When the reaction MoO(NH2)Cl3* → MoOCl3* + NH2* on Mo/N-terminated β-Mo2N(001) is calculated with rev-vdW-DF2 (remark: this method puts whole depositions too far uphill), the reaction energy E_rxn, non-interacting separate adsorbates is -0.22 eV.

We ran HSE06-D3(BJ)//r2SCAN+rVV10 on the reaction O-H* + Ru(tmm)(CO)3 → O-Ru(CO)3(tmm·H)* (Ru(tmm)(CO)3 = tricarbonyl(trimethylenemethane)ruthenium) at a full inhibitor layer of trimethoxy(phenyl)silane (bound by SiPh(OMe)3 + H* → SiC8H11O2* + CH4O; 2.1 per nm²), less one molecule per cell, on amorphous SiO2 with 4.1 OH per nm² (1.45 nm² cell) (remark: not checked against measurements; one patch of a glass that a learned potential made; the reference layer relaxed to a lower form; the slab has a lower form) and found that its energy change of reaction from isolated reactants to adsorbed products is -0.55 eV.

We ran optB88-vdW//r2SCAN+rVV10 on the reaction tBuCOOH → O2CtBu* + H* (by O-H scission; tBuCOOH = pivalic acid) on amorphous HfO₂ with 6.7×10¹⁴ OH/cm² (supercell area of 1.19 nm²) (remark: not checked against measurements; one patch of a glass that a learned potential made; other bonds change too) and found that its energy change of reaction from isolated reactants to adsorbed products is -1.67 eV.

When the etch step HF(g) → F (on 2 In) + H (on 1 O) (HF splitting its H-F bond, starting over In and O) on bare bixbyite In2O3(111) (1.78 nm² cell) is calculated with HSE06-D3(BJ)//r2SCAN+rVV10 (remark: not checked against measurements), the relative energy of the product (separated reactants = 0) is -1.96 eV.

We ran rev-vdW-DF2//r2SCAN+rVV10 on the reaction [C4H10O3P]H* + Hf(NMe2)4 → [C4H10O3P]Hf(NMe2)3* + HNMe2 (Hf(NMe2)4 = tetrakis(dimethylamido)hafnium) at a full inhibitor layer of butylphosphonic acid (bound by BuPO3H2 → PC4H10O3* + ½ H2; 5.7 per nm²), less one molecule per cell, on bare Ru(0001) (1.57 nm² cell) (remark: not checked against measurements; a chelated product may be lower; a product has no bond to the surface, and might desorb; the reference layer relaxed to a lower form; the separated products may be too high) and found that its overall reaction energy, separated reactants to separated products is -0.12 eV.

We ran RPBE//r2SCAN+rVV10 on the ligand transfer F* + SiCl2(CH3)2 → Cl* + SiFCl(CH3)2, which hands Cl to a top Al atom (originally bonded to 3 O and 3 F) on fluorinated α-Al₂O₃(0001) with 15.3 F/nm² (cell area 1.37 nm²) (remark: not checked against measurements; a surface atom is also pulled from its site; the product has a lower form) and found that its overall reaction energy, separated reactants to separated products is 1.97 eV and its ΔE_des of the gaseous product is -0.13 eV.

We ran r2SCAN+rVV10//rev-vdW-DF2 on C₂H₂* dissociation to 2 CH* on Mo(110) (remark: not checked against measurements) and found that its reaction energy E_rxn, non-interacting separate adsorbates is -0.13 eV.

When the reaction Cl* + H* → HCl(g) (recombinative desorption) with one atom from each of two neighbouring top atoms that aren't dimerised (SiH-Cl and SiH-H) on otherwise H-terminated Si(001)-(2×1) (surface supercell of 2.36 nm²) is calculated with r2SCAN+rVV10 (remark: not checked against measurements), the reaction energy including product desorption is 0.94 eV, the reaction energy to the adsorbed products, before desorption is 0.80 eV and the energy of desorption of the gaseous product is 0.13 eV.

When the reaction Rh(CH2CHCHCH2)(Cp)* → Rh(cyclo[CCHCHCHCH])(CH2CHCHCH2)* + H* on Rh(211) is calculated with optB88-vdW//rev-vdW-DF2 (remark: this method puts whole depositions too far uphill), the reaction energy E_rxn, non-interacting separate adsorbates is -0.87 eV.

When AlCl₃* → AlCl₂* + Cl* on the Al-terminated Al₃Ta(110) surface is calculated with optB88-vdW//rev-vdW-DF2 (remark: this method puts whole depositions too far uphill), the reaction energy E_rxn, non-interacting separate adsorbates is 0.50 eV.

We ran RPBE//rev-vdW-DF2 on the reaction AlBr₂Cl(a) → AlBr₂(a) + Cl(a) on Al-terminated γ-TiAl(110) (remark: this method puts whole depositions too far uphill) and found that its reaction energy E_rxn, non-interacting separate adsorbates is 0.06 eV.

We ran rev-vdW-DF2//r2SCAN+rVV10 on the reaction O-H* + Hf(NO3)4 → O-Hf(NO3)3* + HNO3 on TiN(111), with a full layer of O in the places of the next N, and H on one O in three (0.93 nm² cell) (remark: not checked against measurements; the gaseous product is hardly bound there) and found that its energy change of reaction from isolated reactants to adsorbed products is -0.44 eV.